Computed values

crystal	space group	case	method	remark	result
Ca2Al2O5	Fmmm	aluminum vacancy defect (Vac(Al)), 8g (0.32, 0, 0), in the defect's most favourable growth limit	r2SCAN with HSE06 band edges	-	energy of formation for net charge +1 with the electron chemical potential at the VBM 2.36 eV; energy of formation for net charge 0 with the electron chemical potential at the VBM 3.15 eV; energy of formation for net charge -2 with the electron chemical potential at the VBM 6.07 eV; energy of formation for net charge -3 with the electron chemical potential at the VBM 8.09 eV
Ba2ZnBi2	Ibam	bismuth vacancy defect (Vac(Bi)), at the chemical potential limit most favorable to the defect	r2SCAN+rVV10 with HSE06 band edges	further charges may be stable	E_form (E_F at midgap) 1.71 eV
cubic BaZrO3	Pm-3m	Ba migration by the vacancy mechanism, charge: 2, path: the easiest	r2SCAN on a learned potential's paths	-	migration energy ΔE_m 4.22 eV
SrCd2Sb2	P-3m1	(0001) surface, ending in Cd over Sb	r2SCAN+rVV10	-	outward displacement of the outermost Cd atoms relative to the slab centre -0.30 Å